At the DFT (r2SCAN) level, Ti4PdAu (P4/mmm, tetragonal) shows an average Bader volume per Ti atom of 13.0 Å³, an average Bader volume per Pd atom of 21.6 Å³ and an average Bader volume per Au atom of 23.5 Å³.